According to HSE06+BSE, Zn₂TiGeO₆ (space group R3, #146) has an EB of the lowest-lying direct exciton of 0.819 eV, a lowest dipole-allowed exciton energy of 3.950 eV and a BSE refractive index at 589 nm of 2.229.
According to hybrid DFT (HSE06), Ta8Co2SiGe (space group P422) has a volume per atom of 15.8 Å^3/atom.
At the WC level, orthorhombic VIr (-0.5% uniaxial strain along [100]) shows an average Fermi velocity of 2.782 10⁵ m/s.
At the r²SCAN+rVV10 level, SnPbZn2SeTe3 (space group Pm) shows a directionally averaged hole effective mass (harmonic mean) of 0.304 m_e.
According to HSEsol, GeSi₉C₂ (space group Pmm2, #25) (+2.4% uniaxial strain along [100]) has a mean density of states in a window of roughly ±0.4 eV centred on EF of 0.030 states/eV per atom, an E_strain of 5.601 meV atom⁻¹ and a uniaxial tensile stress (negative in compression) of 4.541 GPa.
At the TASK level, indium disilicate (space group C2/m, #12) (-2.4% uniaxial strain along [010]) shows a calculated direct gap Eg,dir of 5.003 eV.
At the BLYP level, SrMg₄S₅ (space group C2/m, #12) (remark: doubtful: it includes the strain energy of another functional's geometry) shows a heat of formation of -1.61 eV atom⁻¹.
According to hybrid DFT (HSE06), Ba₂Rh (space group P3̄m1, #164) (on the lattice of Ba2Au) has a calculated band gap of 0.00 eV.
According to DFT-PBEsol, CaAg4Sb2 (space group R-3m) has a volume per atom of 21.3 Å^3/atom.
According to SevenNet-l3i5+D3(BJ) (machine-learned potential), Ba₂YO₃F (space group P4/nmm, #129) has a heat of formation of -3.27 eV atom⁻¹.
According to TASK, RbMgAuSe₂ (space group P2/c, #13) (remark: doubtful) has a directionally averaged hole effective mass (harmonic mean) of 0.872 m_e.
According to DFT (r2SCAN), Sr₂Zn₃O₅ (space group Immm, #71) has a directionally averaged hole effective mass (harmonic mean) of 1.274 m_e, a Hill shear modulus of 58.00 GPa, a VRH-averaged elastic modulus E of 150.5 GPa, a Poisson's ratio from the Hill-averaged bulk and shear moduli of 0.297 and a longitudinal sound speed in the polycrystalline material of 5.883 km/s.